Calculated properties

formula & case & theory & remark & result \\
\hline
surface reaction CHC* + O* ⟶ C2* + OH* on the Ru(101̄1) slab & - & rev-vdW-DF2 & - & length of the breaking C-H bond in the transition state 1.35 angstrom; forming H-O bond distance at the TS 1.27 angstrom; absolute value of the transition-state imaginary frequency, frozen slab 1441 cm⁻¹; net QTAIM charge on the adsorbate in the transition state -1.40 e; ZPVE correction to the forward barrier height -0.12 eV \\
a C dangling bond (backed by three Si) with added SH near the interface of SiO2 on the polar faces of 4H-SiC & 0.9 Å into the 4H-SiC from interface 2, the C face, (000-1), of 4H-SiC against SiO2 & r²SCAN & one site in one model; the site was built around H, so may be tight; a lower structure may be missing; not checked against measurements & binding energy (positive if bound) relative to a free SH radical, charge 0 before and after 1.72 eV; binding energy (positive if bound) relative to a free SH radical (Fermi level at the VBM of 4H-SiC) 1.84 eV; binding energy (positive if bound) relative to a free SH radical (Fermi level at mid-gap of 4H-SiC) 1.72 eV; binding energy (positive if bound) relative to a free SH radical (Fermi level at the CBM of 4H-SiC) 0.57 eV \\
ZrAl3-type Pd₃Mg & crystal structure from r2SCAN & HSE & - & ρ₀λ product along a (constant mean free path approximation) 12.0 ×10⁻¹⁶ Ω m²; ρλ along the c axis at constant λ 20.9 ×10⁻¹⁶ Ω m²; resistivity times electron mean free path (same λ for all states, from the directional mean of the conductivity) 14.0 ×10⁻¹⁶ Ω m² \\
w-AlN:In with In at 16.7% of cation sites, filling adjacent (0001) cation layers successively & unstressed, Al₄₀In₈N₄₈ simulation cell, collective (uniform) polarization switching through a layered hexagonal intermediate structure & r²SCAN & the same calculation in r2SCAN+rVV10 missed its lab check; real films switch at far lower fields & intrinsic coercive field from the maximum slope of the switching path, forward 37.1 MV/cm; intrinsic coercive field for backward switching, from the steepest slope of the energy path 37.1 MV/cm \\